Calculated properties

cesium lead chloride (I4/mcm)
functional: HSE06
calculated smallest direct gap: 3.085 eV